Calculated properties

monoclinic La2NiAg [P2_1/m], neutral Ag-on-La antisite (AgLa) (next to 3 Ag and 4 Ni), 32-atom supercell, referenced to the pure elements by HSE06 (remark: doubtful: it includes the strain energy of another functional's geometry) → energy of formation 0.85 eV
orthorhombic Ta2NbWS8 [Pmm2], neutral Ta vacancy (VTa) (site 2 of 2), 24-atom supercell, referenced to the pure elements by optB88-vdW (remark: doubtful: it includes the strain energy of another functional's geometry) → energy of formation 5.23 eV
tetragonal TiCo2Al5 [I4/mmm], neutral C interstitial (C_i), 32-atom supercell, referenced to the pure elements by PET-OMat-S (machine-learned potential) → energy of formation 0.22 eV
monoclinic Ge8S3Se4Te [Pm], neutral S vacancy (VS) (site 3 of 3), 32-atom supercell, referenced to the pure elements by LAK (remark: doubtful: it includes the strain energy of another functional's geometry) → energy of formation 2.27 eV
Ge7SiC4 [P3m1], neutral C vacancy (site 4 of 4), 36-atom cell, from the pure elements by LDA (remark: doubtful: it includes the strain energy of another functional's geometry) → energy of formation 0.72 eV
orthorhombic TiNiSi [Pnma], neutral Ni-on-Ti antisite, 24-atom cell, from the pure elements by HSE06 (remark: doubtful: it includes the strain energy of another functional's geometry) → energy of formation 2.25 eV
NbTi2Si2C5 [P3m1], neutral C vacancy (next to 3 Nb and 1 Si), 30-atom cell, from the pure elements by SevenNet-0 (machine-learned potential) → energy of formation 0.99 eV
tetragonal dicobalt germanide [P4/nmm], neutral Co-on-Ge antisite (CoGe), Co-rich limit, 24-atom supercell by PET-OMat-S (machine-learned potential) → energy of formation 0.98 eV
tetragonal palladium oxide, neutral O vacancy (VO), O-rich limit, 32-atom supercell by vdW-DF (remark: doubtful: it includes the strain energy of another functional's geometry) → energy of formation 1.88 eV
tetragonal Ti5WMn4 [P4/mmm], neutral Mn-on-W antisite (MnW), 40-atom supercell, referenced to the pure elements by r²SCAN (remark: doubtful: the cells may be in different spin or electronic states, so their differences needn't come from the stated change) → energy of formation -2.47 eV
orthorhombic Cs4Au3Ag [Pmm2], neutral Au vacancy (VAu) (site 3 of 3), 32-atom supercell, referenced to the pure elements by PBEsol → energy of formation 0.40 eV
monoclinic Ga3Al3AsSb5 [Pm], neutral Sb vacancy (VSb) (site 5 of 5), 24-atom supercell, referenced to the pure elements by MS-B86bl (remark: doubtful: it includes the strain energy of another functional's geometry) → energy of formation 3.16 eV
MgHf2C [P63/mmc], neutral Hf vacancy, 32-atom cell, from the pure elements by r²SCAN → energy of formation 4.40 eV
monoclinic Ca2NiSn2 [C2/m], neutral Ni-on-Sn antisite (NiSn) (9-fold site), 30-atom supercell, referenced to the pure elements by HSE06 (remark: doubtful: it includes the strain energy of another functional's geometry) → energy of formation 1.77 eV
orthorhombic Si3CGe2 [C222_1], neutral Si vacancy (VSi) (next to 1 C), 24-atom supercell, referenced to the pure elements by MACE-MPA-0 (machine-learned potential) → energy of formation 1.17 eV
triclinic Mg5Ga4Al4 [P-1], neutral Ga vacancy (VGa), 26-atom supercell, referenced to the pure elements by r²SCAN+rVV10 → energy of formation 1.03 eV
tetragonal TaVW4 [P4/mmm], neutral W vacancy (Vac_W) (next to 4 Ta, 1 V and 9 W), 24-atom supercell, referenced to the pure elements by r²SCAN → energy of formation 3.94 eV
orthorhombic MgCd2ZnTe4 [Pmm2], neutral Zn vacancy (VZn), 32-atom supercell, referenced to the pure elements by vdW-DF2 (remark: doubtful: it includes the strain energy of another functional's geometry) → energy of formation 1.88 eV
trigonal Pt2S2SeTe [P3m1], neutral S vacancy (VS) (site 4 of 4), 36-atom supercell, referenced to the pure elements by PET-OMAD-S (machine-learned potential) (remark: doubtful: it includes the strain energy of another functional's geometry) → energy of formation 1.49 eV
Sc6Cu2O [P21/c], neutral Sc vacancy (site 2 of 3), 36-atom cell, from the pure elements by r²SCAN+D3(BJ) → energy of formation 2.41 eV
trigonal GaAl5P2As4 [P3m1], neutral Al vacancy (VAl) (site 2 of 5), 48-atom supercell, referenced to the pure elements by HSE06 (remark: doubtful: it includes the strain energy of another functional's geometry) → energy of formation 4.71 eV
triclinic Hf2Zr2S3Se5 [P1], neutral Zr vacancy (VZr) (next to 4 S and 2 Se), 24-atom supercell, referenced to the pure elements by r²SCAN+D3(BJ) (remark: doubtful: the cell, or its vacuum, may be too small for this result) → energy of formation 7.43 eV
tetragonal Ge4Si [I4_1/amd], neutral Ge vacancy (VGe) (next to 4 Ge), Si-rich limit, 50-atom supercell by r²SCAN+rVV10 (remark: doubtful) → energy of formation 3.03 eV
orthorhombic ZrNbSb [Pnma], neutral Nb vacancy (VNb), 24-atom supercell, referenced to the pure elements by SOGGA11 (remark: doubtful: it includes the strain energy of another functional's geometry) → energy of formation 0.98 eV
Sb3Se4, neutral Sb vacancy (VSb) (site 1 of 2) in a sheet, Sb-rich limit, 28-atom supercell by PBEsol → energy of formation -0.23 eV
tetragonal Mo2CoNi [P4/mmm], neutral Co-on-Mo antisite (CoMo), 32-atom supercell, referenced to the pure elements by PET-OMat-S (machine-learned potential) → energy of formation 0.29 eV
alpha-Cs2CdI4 [P21/m], neutral I vacancy (3-fold site), 28-atom cell, from the pure elements by r²SCAN → energy of formation 2.76 eV
tetragonal MgLa2Zn3In4 [P-4m2], neutral In-on-Zn antisite (InZn) (4-fold site), 30-atom supercell, referenced to the pure elements by r²SCAN+D3(BJ)-ATM → energy of formation -0.34 eV
monoclinic Mg2Hg2ZnS5 [Cm], neutral Hg-on-S antisite (HgS) (next to 1 Hg and 3 Mg), 30-atom supercell, referenced to the pure elements by SCAN+rVV10 (remark: doubtful: the cell isn't fully relaxed) → energy of formation 3.75 eV
Ba2SrBr6 [P31m], neutral Ba interstitial, 27-atom cell, from the pure elements by SevenNet-0 (machine-learned potential) → energy of formation -0.05 eV
rhombohedral Na2SrPbCl6 [R3], neutral H interstitial (H_i), 40-atom supercell, referenced to the pure elements by PBEsol → energy of formation 2.60 eV
TiNi2Cu [P4/mmm], neutral Ni-on-Cu antisite, 32-atom cell, from the pure elements by optB86b-vdW (remark: doubtful: it includes the strain energy of another functional's geometry) → energy of formation -0.14 eV